{"formula": "silver metaphosphate", "sg": "#14", "case": "silver monovacancy (VAg)", "xc": "r2SCAN with HSE06 band edges", "remark": "further charges may be stable", "charge-state transition level (0/-) referenced to the VBM [eV]": 1.16, "charge-state transition level (0/-) under the CBM [eV]": 2.66}